Relaxed structures from a DFT study of Cr on Mo's site at the ⟨100⟩ edge dislocation in Mo (Im-3m)

They can include metastable forms and reference structures, such as a clean host or a free molecule. Learned potentials proposed many of the starting structures, and made any amorphous part.

The defect in the dipole's cell (CrMo587), relaxed in PBEsol with the first 380 atoms held:
588
Lattice="33.1361 0 0 0.0801 30.9729 2.2131 0 0 8.8525" pbc="T T T"
Mo 2.434 0.115 2.214
Mo 15.677 0.063 2.215
Mo 5.752 0.269 2.214
Mo 12.323 0.321 2.215
Mo 9.05 0.395 2.215
Mo 17.471 2.063 2.214
Mo 3.99 2.324 2.214
Mo 14.122 2.3 2.215
Mo 7.349 2.524 2.214
Mo 10.694 2.629 2.215
Mo 15.973 4.303 2.215
Mo 5.458 4.538 2.214
Mo 12.685 4.525 2.216
Mo 8.857 4.796 2.215
Mo 11.289 6.626 2.218
Mo 14.548 6.554 2.215
Mo 6.757 6.777 2.215
Mo 13.34 8.846 2.216
Mo 7.712 9.121 2.216
Mo 10.466 9.086 2.216
Mo 14.979 11.032 2.215
Mo 12.019 11.245 2.215
Mo 6.087 11.284 2.215
Mo 9.059 11.44 2.216
Mo 16.539 13.212 2.215
Mo 13.554 13.409 2.215
Mo 4.524 13.46 2.214
Mo 7.526 13.598 2.215
Mo 10.556 13.59 2.215
Mo 18.055 15.391 2.215
Mo 2.993 15.645 2.214
Mo 15.066 15.583 2.214
Mo 6.005 15.781 2.215
Mo 9.036 15.83 2.215
Mo 12.066 15.757 2.214
Mo 19.566 17.566 2.213
Mo 1.456 17.835 2.215
Mo 16.581 17.763 2.214
Mo 13.58 17.935 2.214
Mo 4.477 17.969 2.215
Mo 10.555 18.044 2.214
Mo 7.514 18.054 2.215
Mo 24.062 19.534 2.213
Mo 21.101 19.73 2.213
Mo 27.034 19.691 2.214
Mo 18.141 19.942 2.214
Mo 30.007 19.87 2.215
Mo 33.016 20.023 2.215
Mo 15.141 20.119 2.214
Mo 2.918 20.157 2.215
Mo 12.102 20.246 2.214
Mo 5.977 20.26 2.215
Mo 9.043 20.297 2.214
Mo 22.655 21.888 2.212
Mo 25.409 21.853 2.213
Mo 28.334 22.049 2.214
Mo 19.781 22.128 2.212
Mo 31.36 22.201 2.214
Mo 1.3 22.333 2.214
Mo 16.776 22.287 2.213
Mo 4.4 22.446 2.214
Mo 13.705 22.431 2.213
Mo 7.506 22.517 2.214
Mo 10.61 22.515 2.213
Mo 26.363 24.197 2.214
Mo 21.832 24.349 2.211
Mo 18.573 24.421 2.213
Mo 29.548 24.352 2.214
Mo 32.73 24.48 2.214
Mo 2.761 24.602 2.214
Mo 15.397 24.58 2.213
Mo 5.925 24.702 2.214
Mo 9.081 24.747 2.214
Mo 12.236 24.702 2.214
Mo 24.264 26.178 2.214
Mo 20.435 26.449 2.213
Mo 27.663 26.436 2.214
Mo 30.955 26.588 2.214
Mo 1.064 26.721 2.214
Mo 17.148 26.671 2.214
Mo 4.29 26.847 2.214
Mo 13.915 26.841 2.214
Mo 7.504 26.938 2.214
Mo 10.705 26.945 2.214
Mo 22.427 28.345 2.214
Mo 25.771 28.451 2.214
Mo 29.13 28.65 2.214
Mo 18.998 28.674 2.214
Mo 32.45 28.802 2.214
Mo 2.599 28.945 2.214
Mo 15.65 28.911 2.214
Mo 5.874 29.08 2.214
Mo 12.366 29.101 2.214
Mo 9.124 29.161 2.214
Mo 20.797 30.653 2.214
Mo 17.444 30.911 2.214
Mo 4.091 0.192 4.427
Mo 13.983 0.196 4.428
Mo 7.407 0.346 4.428
Mo 10.68 0.395 4.428
Mo 15.801 2.174 4.428
Mo 5.661 2.414 4.427
Mo 12.339 2.514 4.428
Mo 9 2.595 4.428
Mo 14.342 4.405 4.428
Mo 7.144 4.661 4.428
Mo 10.455 4.899 4.429
Mo 16.128 6.475 4.428
Mo 12.932 6.615 4.43
Mo 5.148 6.69 4.428
Mo 8.415 6.878 4.427
Mo 14.824 8.769 4.429
Mo 11.86 8.926 4.429
Mo 6.259 9.002 4.428
Mo 9.098 9.301 4.43
Mo 16.474 10.94 4.428
Mo 13.495 11.123 4.428
Mo 4.602 11.191 4.428
Mo 7.555 11.398 4.428
Mo 10.557 11.389 4.429
Mo 15.046 13.31 4.428
Mo 6.022 13.54 4.428
Mo 12.062 13.508 4.428
Mo 9.043 13.622 4.428
Mo 16.56 15.487 4.427
Mo 4.498 15.715 4.428
Mo 13.567 15.676 4.427
Mo 7.518 15.821 4.428
Mo 10.553 15.811 4.428
Mo 21.059 17.467 4.427
Mo 18.075 17.664 4.427
Mo 33.089 17.759 4.428
Mo 2.965 17.906 4.428
Mo 15.084 17.856 4.427
Mo 5.994 18.022 4.428
Mo 12.071 18.002 4.427
Mo 9.035 18.062 4.428
Mo 22.563 19.585 4.426
Mo 25.565 19.577 4.427
Mo 28.519 19.783 4.427
Mo 19.626 19.851 4.427
Mo 31.508 19.949 4.428
Mo 16.647 20.034 4.427
Mo 1.396 20.094 4.428
Mo 4.446 20.214 4.428
Mo 13.624 20.189 4.427
Mo 7.51 20.289 4.427
Mo 10.575 20.283 4.427
Mo 24.022 21.673 4.425
Mo 21.261 22.048 4.425
Mo 26.861 21.973 4.427
Mo 29.839 22.131 4.427
Mo 18.297 22.206 4.426
Mo 32.895 22.269 4.428
Mo 2.85 22.392 4.428
Mo 15.249 22.365 4.427
Mo 5.954 22.488 4.427
Mo 9.06 22.527 4.427
Mo 12.161 22.481 4.427
Mo 24.705 24.096 4.428
Mo 27.972 24.284 4.427
Mo 20.189 24.36 4.425
Mo 31.15 24.417 4.427
Mo 1.182 24.542 4.427
Mo 16.993 24.499 4.427
Mo 13.82 24.648 4.426
Mo 4.346 24.657 4.427
Mo 7.506 24.734 4.427
Mo 10.661 24.736 4.427
Mo 22.665 26.076 4.426
Mo 25.977 26.314 4.427
Mo 29.329 26.518 4.427
Mo 18.779 26.569 4.427
Mo 32.583 26.655 4.427
Mo 2.68 26.786 4.427
Mo 15.537 26.76 4.427
Mo 5.898 26.898 4.427
Mo 12.31 26.905 4.427
Mo 9.107 26.956 4.427
Mo 24.12 28.38 4.427
Mo 20.781 28.46 4.426
Mo 27.459 28.56 4.428
Mo 30.798 28.727 4.428
Mo 17.319 28.801 4.427
Mo 0.96 28.874 4.427
Mo 4.24 29.016 4.427
Mo 14.005 29.014 4.428
Mo 7.503 29.132 4.427
Mo 10.745 29.151 4.428
Mo 19.138 30.778 4.427
Mo 2.434 0.115 6.641
Mo 15.677 0.063 6.641
Mo 5.753 0.269 6.64
Mo 12.323 0.321 6.641
Mo 9.05 0.395 6.641
Mo 17.471 2.063 6.641
Mo 3.99 2.324 6.64
Mo 14.122 2.3 6.641
Mo 7.349 2.524 6.641
Mo 10.694 2.629 6.641
Mo 15.973 4.303 6.641
Mo 5.458 4.538 6.64
Mo 12.685 4.525 6.642
Mo 8.857 4.797 6.641
Mo 11.289 6.626 6.643
Mo 14.548 6.554 6.642
Mo 6.757 6.777 6.641
Mo 13.34 8.846 6.643
Mo 7.712 9.121 6.642
Mo 10.466 9.086 6.643
Mo 14.979 11.032 6.641
Mo 12.019 11.245 6.641
Mo 6.087 11.284 6.641
Mo 9.059 11.44 6.642
Mo 16.539 13.212 6.641
Mo 13.554 13.409 6.641
Mo 4.524 13.46 6.64
Mo 7.526 13.598 6.641
Mo 10.556 13.59 6.641
Mo 18.055 15.391 6.641
Mo 2.993 15.645 6.641
Mo 15.066 15.583 6.64
Mo 6.005 15.781 6.641
Mo 9.036 15.83 6.641
Mo 12.066 15.757 6.641
Mo 19.566 17.566 6.64
Mo 1.456 17.835 6.641
Mo 16.581 17.763 6.64
Mo 13.58 17.935 6.64
Mo 4.477 17.969 6.641
Mo 10.555 18.044 6.64
Mo 7.514 18.054 6.641
Mo 24.062 19.534 6.639
Mo 21.101 19.73 6.64
Mo 27.034 19.691 6.64
Mo 18.141 19.942 6.64
Mo 30.007 19.87 6.641
Mo 33.016 20.023 6.641
Mo 15.141 20.119 6.64
Mo 2.918 20.157 6.641
Mo 12.102 20.246 6.64
Mo 5.977 20.26 6.641
Mo 9.043 20.297 6.64
Mo 22.655 21.888 6.638
Mo 25.409 21.853 6.639
Mo 28.334 22.049 6.641
Mo 19.781 22.128 6.638
Mo 31.36 22.201 6.641
Mo 1.3 22.333 6.641
Mo 16.776 22.287 6.639
Mo 4.4 22.446 6.641
Mo 13.705 22.431 6.64
Mo 7.506 22.517 6.64
Mo 10.61 22.515 6.64
Mo 26.363 24.197 6.64
Mo 21.832 24.348 6.638
Mo 18.573 24.421 6.639
Mo 29.548 24.352 6.64
Mo 32.73 24.48 6.64
Mo 2.761 24.602 6.641
Mo 15.397 24.58 6.64
Mo 5.925 24.702 6.64
Mo 9.081 24.747 6.64
Mo 12.236 24.702 6.64
Mo 24.264 26.178 6.64
Mo 20.435 26.449 6.639
Mo 27.662 26.436 6.641
Mo 30.955 26.588 6.64
Mo 1.064 26.721 6.64
Mo 17.148 26.671 6.64
Mo 4.29 26.847 6.64
Mo 13.915 26.841 6.64
Mo 7.504 26.938 6.64
Mo 10.705 26.945 6.64
Mo 22.427 28.345 6.64
Mo 25.771 28.451 6.64
Mo 29.13 28.65 6.641
Mo 18.998 28.674 6.64
Mo 32.45 28.802 6.641
Mo 2.599 28.945 6.64
Mo 15.65 28.911 6.64
Mo 5.874 29.08 6.64
Mo 12.366 29.101 6.641
Mo 9.124 29.161 6.64
Mo 20.797 30.653 6.64
Mo 17.444 30.911 6.64
Mo 4.091 0.192 8.854
Mo 13.983 0.196 8.854
Mo 7.407 0.346 8.854
Mo 10.68 0.395 8.855
Mo 15.801 2.174 8.855
Mo 5.661 2.414 8.854
Mo 12.339 2.514 8.855
Mo 9 2.595 8.855
Mo 14.341 4.405 8.855
Mo 7.144 4.661 8.855
Mo 10.456 4.897 8.856
Mo 16.128 6.475 8.855
Mo 12.932 6.615 8.857
Mo 5.148 6.69 8.855
Mo 8.415 6.878 8.854
Mo 14.824 8.769 8.856
Mo 11.86 8.926 8.856
Mo 6.259 9.002 8.855
Mo 9.098 9.301 8.856
Mo 16.474 10.94 8.855
Mo 13.495 11.123 8.855
Mo 4.602 11.192 8.854
Mo 7.555 11.398 8.854
Mo 10.557 11.389 8.855
Mo 15.046 13.31 8.855
Mo 6.022 13.54 8.855
Mo 12.062 13.508 8.855
Mo 9.043 13.622 8.855
Mo 16.56 15.487 8.854
Mo 4.498 15.715 8.855
Mo 13.567 15.676 8.854
Mo 7.518 15.821 8.855
Mo 10.553 15.811 8.854
Mo 21.059 17.467 8.853
Mo 18.075 17.664 8.854
Mo 33.089 17.759 8.855
Mo 2.965 17.906 8.854
Mo 15.084 17.856 8.854
Mo 5.994 18.022 8.855
Mo 12.071 18.002 8.854
Mo 9.035 18.062 8.854
Mo 22.563 19.585 8.853
Mo 25.565 19.577 8.854
Mo 28.519 19.783 8.854
Mo 19.626 19.851 8.853
Mo 31.508 19.949 8.854
Mo 16.647 20.034 8.854
Mo 1.396 20.094 8.855
Mo 4.446 20.214 8.854
Mo 13.624 20.189 8.854
Mo 7.51 20.289 8.854
Mo 10.575 20.283 8.854
Mo 24.022 21.673 8.852
Mo 21.261 22.048 8.852
Mo 26.862 21.973 8.853
Mo 29.839 22.131 8.854
Mo 18.297 22.206 8.853
Mo 32.895 22.269 8.854
Mo 2.85 22.392 8.854
Mo 15.249 22.365 8.853
Mo 5.954 22.488 8.854
Mo 9.06 22.527 8.854
Mo 12.161 22.481 8.854
Mo 24.705 24.096 8.854
Mo 27.972 24.284 8.854
Mo 20.189 24.36 8.852
Mo 31.15 24.417 8.854
Mo 1.182 24.542 8.854
Mo 16.992 24.499 8.854
Mo 13.82 24.648 8.853
Mo 4.346 24.657 8.854
Mo 7.506 24.734 8.854
Mo 10.661 24.736 8.853
Mo 22.666 26.076 8.853
Mo 25.977 26.314 8.854
Mo 29.329 26.518 8.854
Mo 18.779 26.569 8.853
Mo 32.583 26.655 8.854
Mo 2.68 26.786 8.854
Mo 15.537 26.76 8.854
Mo 5.898 26.898 8.854
Mo 12.31 26.905 8.854
Mo 9.107 26.956 8.854
Mo 24.121 28.38 8.854
Mo 20.781 28.46 8.853
Mo 27.459 28.56 8.855
Mo 30.798 28.727 8.854
Mo 17.319 28.801 8.854
Mo 0.96 28.874 8.854
Mo 4.24 29.016 8.854
Mo 14.005 29.014 8.854
Mo 7.503 29.132 8.854
Mo 10.745 29.151 8.854
Mo 19.138 30.778 8.854
Mo 23.998 1.817 2.214
Mo 20.756 1.874 2.214
Mo 27.247 1.899 2.215
Mo 30.52 2.032 2.215
Mo 0.669 2.173 2.214
Mo 22.419 4.032 2.215
Mo 25.619 4.043 2.216
Mo 19.208 4.134 2.215
Mo 28.828 4.135 2.216
Mo 32.053 4.256 2.215
Mo 2.164 4.387 2.214
Mo 24.046 6.233 2.217
Mo 20.888 6.274 2.215
Mo 27.196 6.29 2.228
Mo 17.725 6.395 2.215
Mo 30.351 6.377 2.216
Mo 0.386 6.495 2.215
Mo 3.571 6.623 2.215
Mo 19.419 8.543 2.216
Mo 22.519 8.459 2.215
Mo 25.631 8.458 2.235
Mo 28.704 8.528 2.235
Mo 31.812 8.642 2.214
Mo 16.346 8.687 2.216
Mo 1.757 8.773 2.215
Mo 4.786 8.926 2.214
Mo 21.022 10.727 2.215
Mo 24.084 10.672 2.216
Mo 27.144 10.699 2.225
Mo 30.196 10.812 2.216
Mo 17.981 10.855 2.215
Mo 0.101 10.95 2.214
Mo 3.112 11.104 2.214
Mo 22.569 12.927 2.215
Mo 25.608 12.913 2.216
Mo 19.542 13.038 2.215
Mo 28.642 12.998 2.215
Mo 31.662 13.136 2.214
Mo 1.53 13.294 2.214
Mo 24.086 15.141 2.214
Mo 21.056 15.216 2.214
Mo 27.115 15.189 2.213
Mo 30.126 15.327 2.214
Mo 33.127 15.486 2.215
Mo 22.565 17.383 2.214
Mo 25.594 17.374 2.214
Mo 28.596 17.512 2.215
Mo 31.589 17.678 2.215
Mo 24.071 30.581 2.214
Mo 27.368 30.708 2.214
Mo 30.686 30.86 2.214
Mo 0.777 0.038 4.427
Mo 22.377 1.826 4.427
Mo 25.618 1.846 4.427
Mo 19.117 1.961 4.427
Mo 28.88 1.963 4.428
Mo 32.158 2.103 4.427
Mo 2.321 2.247 4.427
Mo 24.016 4.022 4.427
Mo 20.813 4.07 4.428
Mo 27.222 4.086 4.427
Mo 17.585 4.215 4.428
Mo 30.436 4.194 4.427
Mo 0.535 4.321 4.427
Mo 3.79 4.457 4.427
Mo 22.466 6.241 4.428
Mo 19.304 6.327 4.428
Mo 25.632 6.263 4.428
Mo 28.755 6.341 4.427
Mo 31.93 6.435 4.427
Mo 1.967 6.558 4.427
Mo 24.084 8.448 4.428
Mo 20.968 8.493 4.428
Cr 27.166 8.489 4.427
Mo 17.874 8.609 4.428
Mo 30.247 8.582 4.427
Mo 0.217 8.705 4.427
Mo 3.278 8.844 4.427
Mo 22.553 10.689 4.427
Mo 25.627 10.659 4.427
Mo 28.661 10.737 4.427
Mo 19.499 10.785 4.428
Mo 31.718 10.878 4.427
Mo 1.61 11.024 4.427
Mo 24.089 12.906 4.427
Mo 27.127 12.943 4.427
Mo 21.052 12.971 4.428
Mo 18.037 13.117 4.428
Mo 30.153 13.064 4.427
Mo 33.165 13.214 4.427
Mo 3.027 13.377 4.427
Mo 25.604 15.149 4.427
Mo 22.569 15.161 4.427
Mo 19.555 15.298 4.428
Mo 28.622 15.255 4.427
Mo 31.627 15.405 4.428
Mo 1.492 15.566 4.427
Mo 24.078 17.351 4.427
Mo 27.098 17.432 4.427
Mo 30.093 17.595 4.428
Mo 22.441 30.58 4.427
Mo 25.714 30.63 4.427
Mo 29.029 30.784 4.428
Mo 32.342 30.937 4.428
Mo 23.998 1.817 6.64
Mo 20.756 1.874 6.64
Mo 27.247 1.899 6.641
Mo 30.52 2.032 6.64
Mo 0.669 2.173 6.64
Mo 22.419 4.032 6.64
Mo 25.619 4.043 6.639
Mo 19.208 4.134 6.641
Mo 28.828 4.135 6.638
Mo 32.053 4.256 6.64
Mo 2.164 4.387 6.64
Mo 24.046 6.233 6.638
Mo 20.888 6.274 6.64
Mo 27.196 6.29 6.627
Mo 17.725 6.395 6.641
Mo 30.352 6.377 6.638
Mo 0.386 6.495 6.64
Mo 3.571 6.623 6.641
Mo 19.419 8.543 6.641
Mo 22.519 8.459 6.641
Mo 25.631 8.458 6.619
Mo 28.704 8.528 6.619
Mo 31.812 8.642 6.64
Mo 16.346 8.687 6.642
Mo 1.757 8.773 6.64
Mo 4.786 8.926 6.64
Mo 21.022 10.727 6.641
Mo 24.084 10.672 6.638
Mo 27.144 10.699 6.628
Mo 30.196 10.812 6.638
Mo 17.981 10.855 6.641
Mo 0.1 10.95 6.64
Mo 3.112 11.104 6.64
Mo 22.569 12.927 6.64
Mo 25.608 12.913 6.638
Mo 19.542 13.038 6.641
Mo 28.642 12.998 6.638
Mo 31.662 13.136 6.64
Mo 1.53 13.294 6.64
Mo 24.086 15.141 6.64
Mo 21.056 15.216 6.64
Mo 27.115 15.189 6.64
Mo 30.126 15.327 6.64
Mo 33.127 15.486 6.641
Mo 22.565 17.382 6.64
Mo 25.594 17.374 6.64
Mo 28.596 17.512 6.641
Mo 31.589 17.678 6.641
Mo 24.071 30.581 6.64
Mo 27.368 30.708 6.641
Mo 30.686 30.86 6.641
Mo 0.777 0.038 8.854
Mo 22.377 1.825 8.853
Mo 25.618 1.847 8.853
Mo 19.116 1.961 8.853
Mo 28.88 1.963 8.854
Mo 32.159 2.102 8.854
Mo 2.321 2.247 8.853
Mo 24.015 4.022 8.854
Mo 20.814 4.07 8.854
Mo 27.222 4.088 8.853
Mo 17.585 4.215 8.854
Mo 30.438 4.192 8.853
Mo 0.535 4.321 8.854
Mo 3.79 4.457 8.853
Mo 22.464 6.24 8.854
Mo 25.618 6.248 8.853
Mo 19.303 6.327 8.855
Mo 28.771 6.324 8.853
Mo 31.933 6.434 8.854
Mo 1.967 6.559 8.853
Mo 24.066 8.447 8.854
Mo 20.964 8.493 8.854
Mo 27.167 8.486 8.854
Mo 17.874 8.609 8.855
Mo 30.265 8.582 8.853
Mo 0.221 8.705 8.853
Mo 3.279 8.844 8.854
Mo 22.55 10.689 8.854
Mo 25.613 10.678 8.853
Mo 19.498 10.785 8.854
Mo 28.672 10.753 8.853
Mo 31.721 10.878 8.853
Mo 1.611 11.025 8.853
Mo 24.088 12.908 8.853
Mo 27.127 12.943 8.853
Mo 21.052 12.97 8.854
Mo 18.037 13.117 8.854
Mo 30.154 13.064 8.853
Mo 33.165 13.214 8.853
Mo 3.027 13.377 8.853
Mo 25.604 15.149 8.853
Mo 22.569 15.161 8.853
Mo 19.554 15.298 8.854
Mo 28.622 15.255 8.853
Mo 31.627 15.405 8.854
Mo 1.492 15.566 8.854
Mo 24.078 17.351 8.853
Mo 27.098 17.432 8.853
Mo 30.092 17.595 8.854
Mo 22.441 30.58 8.853
Mo 25.714 30.63 8.854
Mo 29.029 30.784 8.854
Mo 32.342 30.937 8.854

The defect in the perfect supercell (CrMo251), relaxed in PBEsol with the first 46 atoms held:
252
Lattice="21.9088 0 0 10.9544 19.9182 0 0 0 8.8525" pbc="T T T"
Mo 10.954 2.213 0
Mo 10.954 6.639 0
Mo 6.26 8.853 0
Mo 9.39 8.853 0
Mo 12.519 8.853 0
Mo 17.214 11.066 0
Mo 20.344 11.066 0
Mo 23.474 11.066 0
Mo 21.909 13.279 0
Mo 21.909 17.705 0
Mo 10.954 0 2.213
Mo 10.954 4.426 2.213
Mo 9.39 6.639 2.213
Mo 12.519 6.639 2.213
Mo 7.825 8.853 2.213
Mo 10.954 8.853 2.213
Mo 14.084 8.853 2.213
Mo 18.779 11.066 2.213
Mo 21.909 11.066 2.213
Mo 25.039 11.066 2.213
Mo 20.344 13.279 2.213
Mo 23.474 13.279 2.213
Mo 21.909 15.492 2.213
Mo 10.954 2.213 4.426
Mo 10.954 6.639 4.426
Mo 6.26 8.853 4.426
Mo 9.39 8.853 4.426
Mo 12.519 8.853 4.426
Mo 17.214 11.066 4.426
Mo 20.344 11.066 4.426
Mo 23.474 11.066 4.426
Mo 21.909 13.279 4.426
Mo 21.909 17.705 4.426
Mo 10.954 0 6.639
Mo 10.954 4.426 6.639
Mo 9.39 6.639 6.639
Mo 12.519 6.639 6.639
Mo 7.825 8.853 6.639
Mo 10.954 8.853 6.639
Mo 14.084 8.853 6.639
Mo 18.779 11.066 6.639
Mo 21.909 11.066 6.639
Mo 25.039 11.066 6.639
Mo 20.344 13.279 6.639
Mo 23.474 13.279 6.639
Mo 21.909 15.492 6.639
Cr 0 0.001 0
Mo 3.108 0 -0.001
Mo 6.252 0 -0.001
Mo 9.388 0 0
Mo 12.521 0 0
Mo 15.656 0 0
Mo 18.8 0 0
Mo 1.548 2.19 0
Mo 4.688 2.211 0
Mo 7.822 2.212 0
Mo 14.087 2.212 0
Mo 17.221 2.211 -0.001
Mo 20.36 2.189 0
Mo 3.127 4.421 -0.001
Mo 6.257 4.425 0
Mo 9.389 4.426 0
Mo 12.52 4.426 0
Mo 15.651 4.425 0
Mo 18.782 4.422 0
Mo 21.909 4.417 0
Mo 4.693 6.638 0
Mo 7.824 6.639 0
Mo 14.085 6.639 0
Mo 17.215 6.637 0
Mo 20.345 6.635 0
Mo 23.473 6.636 0
Mo 15.649 8.853 0
Mo 18.779 8.851 0
Mo 21.909 8.851 0
Mo 25.039 8.852 0
Mo 7.825 11.068 0
Mo 10.955 11.068 0
Mo 14.084 11.067 0
Mo 26.604 11.066 0
Mo 9.39 13.284 0
Mo 12.519 13.284 0
Mo 15.648 13.281 0
Mo 18.778 13.28 0
Mo 25.04 13.28 0
Mo 28.17 13.282 0
Mo 10.955 15.502 0
Mo 14.081 15.497 0
Mo 17.212 15.494 0
Mo 20.343 15.492 0
Mo 23.475 15.492 0
Mo 26.606 15.494 0
Mo 29.737 15.498 0
Mo 12.503 17.73 0
Mo 15.642 17.708 0
Mo 18.776 17.706 0
Mo 25.041 17.706 0
Mo 28.175 17.708 0
Mo 31.315 17.729 0
Mo 1.548 0 2.192
Mo 4.687 0 2.213
Mo 7.821 0 2.212
Mo 14.087 0 2.213
Mo 17.221 0 2.212
Mo 20.361 0.001 2.192
Mo 3.123 2.208 2.21
Mo 6.256 2.212 2.212
Mo 9.388 2.213 2.213
Mo 12.52 2.213 2.213
Mo 15.652 2.212 2.213
Mo 18.785 2.208 2.211
Mo 21.909 2.197 2.2
Mo 4.692 4.424 2.213
Mo 7.823 4.426 2.213
Mo 14.085 4.426 2.213
Mo 17.217 4.424 2.212
Mo 20.346 4.419 2.211
Mo 23.472 4.42 2.211
Mo 6.259 6.639 2.213
Mo 15.65 6.639 2.213
Mo 18.78 6.636 2.213
Mo 21.909 6.635 2.213
Mo 25.038 6.637 2.213
Mo 17.215 8.852 2.213
Mo 20.344 8.851 2.213
Mo 23.474 8.851 2.213
Mo 26.603 8.852 2.213
Mo 6.26 11.067 2.213
Mo 9.39 11.068 2.213
Mo 12.519 11.068 2.213
Mo 15.649 11.067 2.213
Mo 7.826 13.283 2.213
Mo 10.955 13.284 2.213
Mo 14.083 13.282 2.213
Mo 17.213 13.28 2.213
Mo 26.605 13.28 2.213
Mo 9.391 15.5 2.211
Mo 12.517 15.5 2.211
Mo 15.646 15.495 2.212
Mo 18.777 15.493 2.213
Mo 25.04 15.493 2.213
Mo 28.171 15.495 2.213
Mo 10.954 17.722 2.2
Mo 14.078 17.711 2.21
Mo 17.211 17.707 2.212
Mo 20.343 17.706 2.213
Mo 23.475 17.706 2.213
Mo 26.607 17.707 2.213
Mo 29.74 17.711 2.211
Mo 0 0 4.426
Mo 3.124 0 4.426
Mo 6.256 0 4.426
Mo 9.388 0 4.426
Mo 12.52 0 4.426
Mo 15.653 0 4.426
Mo 18.784 0 4.426
Mo 1.562 2.206 4.426
Mo 4.691 2.211 4.426
Mo 7.822 2.212 4.426
Mo 14.086 2.212 4.426
Mo 17.218 2.211 4.426
Mo 20.346 2.206 4.426
Mo 3.128 4.423 4.426
Mo 6.257 4.425 4.426
Mo 9.389 4.426 4.426
Mo 12.52 4.426 4.426
Mo 15.651 4.425 4.426
Mo 18.781 4.423 4.426
Mo 21.909 4.416 4.426
Mo 4.694 6.638 4.426
Mo 7.824 6.639 4.426
Mo 14.085 6.639 4.426
Mo 17.215 6.638 4.426
Mo 20.345 6.635 4.426
Mo 23.473 6.635 4.426
Mo 15.649 8.852 4.426
Mo 18.779 8.851 4.426
Mo 21.909 8.851 4.426
Mo 25.038 8.851 4.426
Mo 7.825 11.068 4.426
Mo 10.955 11.068 4.426
Mo 14.084 11.068 4.426
Mo 26.604 11.066 4.426
Mo 9.391 13.284 4.426
Mo 12.518 13.284 4.426
Mo 15.648 13.281 4.426
Mo 18.778 13.28 4.426
Mo 25.04 13.28 4.426
Mo 28.17 13.281 4.426
Mo 10.954 15.503 4.426
Mo 14.082 15.496 4.426
Mo 17.212 15.494 4.426
Mo 20.343 15.492 4.426
Mo 23.474 15.492 4.426
Mo 26.606 15.494 4.426
Mo 29.736 15.496 4.426
Mo 12.517 17.713 4.426
Mo 15.645 17.708 4.426
Mo 18.777 17.706 4.426
Mo 25.041 17.706 4.426
Mo 28.173 17.708 4.426
Mo 31.301 17.713 4.426
Mo 4.687 0 6.639
Mo 7.822 0 6.639
Mo 14.087 0 6.64
Mo 17.222 0 6.639
Mo 3.123 2.208 6.641
Mo 6.256 2.212 6.639
Mo 9.388 2.213 6.639
Mo 12.52 2.213 6.639
Mo 15.652 2.212 6.639
Mo 18.786 2.208 6.642
Mo 4.692 4.424 6.639
Mo 7.823 4.426 6.639
Mo 14.085 4.425 6.639
Mo 17.217 4.424 6.639
Mo 20.346 4.419 6.641
Mo 23.472 4.42 6.641
Mo 6.259 6.639 6.639
Mo 15.65 6.639 6.639
Mo 18.78 6.636 6.639
Mo 21.909 6.635 6.639
Mo 25.038 6.637 6.639
Mo 17.214 8.852 6.639
Mo 20.344 8.851 6.639
Mo 23.474 8.851 6.639
Mo 26.604 8.852 6.639
Mo 6.26 11.067 6.639
Mo 9.39 11.068 6.639
Mo 12.519 11.068 6.639
Mo 15.649 11.067 6.639
Mo 7.826 13.283 6.639
Mo 10.955 13.284 6.639
Mo 14.083 13.282 6.639
Mo 17.213 13.28 6.639
Mo 26.605 13.28 6.639
Mo 9.391 15.5 6.641
Mo 12.517 15.5 6.641
Mo 15.646 15.495 6.639
Mo 18.777 15.493 6.639
Mo 25.04 15.493 6.639
Mo 28.171 15.495 6.639
Mo 14.078 17.71 6.641
Mo 17.211 17.706 6.639
Mo 20.343 17.706 6.639
Mo 23.475 17.706 6.639
Mo 26.607 17.707 6.64
Mo 29.74 17.711 6.641
Mo 1.548 0 6.66
Mo 20.361 0.001 6.66
Mo 21.909 2.197 6.652
Mo 10.954 17.722 6.652
